DFT results

We ran the study of a magnetic slab (r2SCAN) on orthorhombic ZnMnRbAs2 in Pnma and found that its surface enhancement of the magnetic moment of the most magnetic element is 0.03 μ_B. When Heusler Co2MnSi in Fm-3m is calculated with the study of a magnetic slab (r2SCAN), the surface enhancement of the magnetic moment of the most magnetic element is 0.53 μ_B.